DFT results

Calculations on polar orthorhombic (Pca21) HfO2 with Gd on 6.25% of the cation sites and compensating vacancies on 1.56% of the O sites ((001) film at +2% biaxial strain, one quasi-random Hf30Gd2O63 cell) with LDA (remark: not checked against measurements) yield an average low-frequency dielectric constant at constant strain of 23.4, a clamped out-of-plane dielectric constant of the film (static) of 23.4, a mean optical dielectric constant of 5.10, a κ along the long axis a (static, fixed strain) of 20.5, a static dielectric tensor component ε22 at constant strain of 26.1 and a static relative permittivity εr along the polar c-axis at constant strain of 23.4. Calculations on perovskite-type SrTiO3 in which lanthanum replaces 1 of the strontium atoms and aluminum replaces 1 of the titanium atoms in 4 formula units (minimum-energy arrangement among those tried, (001) film, biaxial in-plane strain = +1%, P1, pseudocubic coordinates with a ≤ b, monodomain, strain clamped, T = 0 K) with PBEsol (remark: the same calculation in r2SCAN+rVV10 missed its lab check; a very soft mode makes the permittivity uncertain normal to the film; for one orientation of the dopants; the cell is polar, so this may be a frozen ferroelectric's response; omits the quantum motion that keeps real SrTiO3 non-polar) yield a mean zero-frequency dielectric permittivity ε(0) of 256, a static εr perpendicular to the film surface of 63.5, a static relative permittivity along the a axis of 162, an εb(0) of 540 and a zero-frequency relative permittivity for E ∥ c of 63.5. With r2SCAN+rVV10, we obtain for monoclinic (P21/c) Hf0.5Zr0.5O2 with Ti on 37.5% of the cation sites (stress-free, one quasi-random Ti12Hf10Zr10O64 cell) an average low-frequency dielectric constant at constant strain of 24.8, a lowest principal static κ at fixed strain of 17.8, a middle eigenvalue of the static dielectric tensor at fixed strain of 25.0 and a largest principal low-frequency dielectric constant, clamped (fixed strain) of 31.6. Calculations on polar orthorhombic (Pca21) Hf0.5Zr0.5O2 with Pb on 3.12% of the cation sites and compensating vacancies on 1.56% of the O sites (relaxed lattice parameters and positions (zero stress), one Zr16Hf15PbO63 SQS, no configurational averaging) with PBEsol yield an average low-frequency dielectric constant at constant strain of 24.8, a κ along the long axis a (static, fixed strain) of 22.0, a static dielectric tensor component ε22 at constant strain of 26.5 and a static relative permittivity εr along the polar c-axis at constant strain of 26.0.